Calculated properties

monoclinic KCdAlP₂ (space group P2/m), point defect V_Cd⁰ | r²SCAN | vacancy-induced change in total magnetic moment 0.00 μB
RhPdP (space group Pnma), (210) surface | RPBE | H adsorption energy (RPBE) -0.44 eV | S adsorption energy (RPBE) -1.14 eV | RPBE adsorption energy of H relative to that of S 0.70 eV
triclinic Tl₂₃Cu₈TcBr₄₈ (space group P1̄) | r2SCAN+U+rVV10 | density ρ 6.47 g cm⁻³ | decomposition energy (negative if stable) 22 meV atom⁻¹ | total density of states (TDOS) at EF 0.06 per eV per atom
tetragonal La₉Pt₂₆B₁₀ (space group I4/mmm) | r²SCAN | net magnetic moment μ 0.00 μB/atom
triclinic Mg₂₃GeN₁₆ (space group P1) | r2SCANh | V/N 12.2 Å³/atom
orthorhombic W₃Re (space group Cmmm) | r²SCAN | net magnetic moment μ 0.00 μB/atom
tetragonal Tc₅Ge₂As₅ (space group P4̄n2) | r2SCAN+rVV10 | B0 179 GPa
monoclinic La₂O₂(O₂) (space group C2/m) | G0W0@r2SCAN (with r2SCAN's spin-orbit coupling added) | theoretical difference between the direct and fundamental band gaps (G0W0+SOC) 0.14 eV
trigonal Li₂YBiTe (space group P3̄m1) | r2SCAN+D4 | heat of formation -1.10 eV per atom
orthorhombic Mn₈Ru₆Si₄Bi₅ (space group Cmmm) | r²SCAN | largest atom-resolved magnetic moment 3.82 μB | magnetic polarization J 0.00 T | abs(P(EF)) 0.00 % | magnetic energy difference ΔE = E_other − EFM (lowest-energy other order) -18 meV per magnetic atom
orthorhombic La₃Pt₄ (space group Immm) | r²SCAN | V/N 24.4 Å³/atom
rhombohedral HfMo₂O₈ (space group R3̄) | r²SCAN | heat of formation -2.50 eV per atom
monoclinic HfMo₇ (space group C2/m) | r²SCAN | B0 245 GPa
monoclinic Cu₄V₆WTcO₂₄ (space group P2₁/c) | r2SCAN+U+rVV10 | V/N 10.4 Å³/atom
rhombohedral Sb₂TeS₂ (space group R3m) | r2SCAN+rVV10 | heat of formation -0.21 eV per atom
OI-TiO₂ (space group Pbca) | r²SCAN | G-modulus 120 GPa | E-modulus 311 GPa [expt.: TiO2 (rutile, P42/mnm): shear modulus = 113.6 GPa (298 K), Young's modulus = 284.2 GPa (polycrystal, 298 K)]